First-principles data

* Hf0.5Zr0.5O2(001) thin-film capacitor (polar Pca2_1 phase) with HfN(001) electrodes at zero bias (short circuit), thickness: 8 cation planes, alloy: ordered, electrodes: HfN (B1) strained to the film, model: abrupt single-domain, P reference: cubic fluorite: r²SCAN+rVV10 (remark: not checked against measurements) lowest eigenvalue of the in-plane strain tensor of the electrode matched to the film (tension positive) -0.2 %, higher principal epitaxial strain of the electrode on the film (tensile positive) 4.0 %
* ferroelectric LiTaO3 (space group R3c), Mn on Ta's site, in the growth that favours it most, with chemical potentials relative to the elements of -4.14 eV for Mn and -8.3 eV for Ta: r²SCAN with HSE06 band edges (remark: not checked against measurements) formation energy in the +2 charge state with the Fermi level at the valence band maximum 0.37 eV, formation energy in the +1 charge state with the Fermi level at the valence band maximum 1.32 eV, formation energy in the 0 charge state with the Fermi level at the valence band maximum 2.47 eV, formation energy in the -1 charge state with the Fermi level at the valence band maximum 3.75 eV, formation energy in the -2 charge state with the Fermi level at the valence band maximum 7.14 eV, formation energy in the -3 charge state with the Fermi level at the valence band maximum 10.95 eV
* amorphous indium gallium zinc oxide with an atomic ratio of In:Ga:Zn = 3:1:1, O atom (bonded to 4 In; 2.90 Å from the defect) at interstitial H (charge -1; as H on metal; nearest metals In at 1.8 Å, In at 2.3 Å, In at 2.7 Å, In at 3.0 Å and Ga at 3.2 Å): HSE06 on r²SCAN geometries (remark: such values missed their lab check; a learned potential made the glass; usually not the lowest form at this charge) ¹⁷O C_Q 2.95 MHz
* hydrogen interstitial (H_i) in a-In-Ga-Zn-O with In:Ga:Zn = 2:1:2, averaged over sites: DD-PBE0 + transition-state theory with r²SCAN prefactors (remark: a learned potential made the glass; not checked against measurements; in r2SCAN it would probably ionise first at some sites) log₁₀ Γ (Γ in s⁻¹), minimum-barrier H hop between metal sites, charge -1, T = 100 °C 2.2, log₁₀ Γ (Γ in s⁻¹), minimum-barrier H hop between metal sites, charge -1, T = 250 °C 5.3
* AlN, silicon substituting for aluminum complexed with titanium substituting for aluminum, charge -1, spin 3/2, about C1 symmetry, nucleus: Al with 4 N at 1.80 to 1.90 Å, 3.19 Å from the atom with the most spin: PBEsol on HSE06 geometries (remark: the isotropic part lacks core polarization) isotropic component of the aluminum-27 hyperfine interaction 16.9 MHz, ²⁷Al anisotropic hyperfine constant b (A∥ = a + 2b) 0.70 MHz
* the aqueous reaction H2O + Cd(OH)(TeH)(H2O)2 → Cd(OH)2(H2O)2 + TeH2, undissociated molecules at 1 mol/L in pure water, no explicit solvent: LC-ωPBE-D3(BJ)/SMD//B3LYP-D4 (remark: checked against only a few measurements) G(products) − G(reactants) at 25 °C 100.2 kJ mol⁻¹
* breaking of the In-O bond in a cluster model of In2O3, InCl2(H2O)-OIn(OH)2(H2O), on reaction with H3PO4 in the aqueous phase, 3 additional explicit water molecules, 1 M etchant, pathway in which the metal first binds the incoming group: B3LYP-D4/C-PCM (remark: this method missed its lab check; the metal has fewer neighbors than in many solids, so may react far more easily than its film; the metal may hold too few waters; ωB97M-V's barriers on metals are below measured ones; forms with a further bridge, which can be much lower, were left out) ΔG at 25 °C from the lower to the upper of the two points defining the ωB97M-V barrier 25.1 kJ mol⁻¹
* AlH(CH3)2/Al-terminated Al3Ta(110) with an Ta precoverage of 17.9 nm⁻², A = 1.4 nm²: r²SCAN+rVV10//rev-vdW-DF2 (remark: the same calculation in rev-vdW-DF2 missed its lab check on clean surfaces; it may split as it lands) adsorption energy (negative values indicate binding) -4.23 eV, adsorption energy difference from the bare surface (positive if weaker) -2.27 eV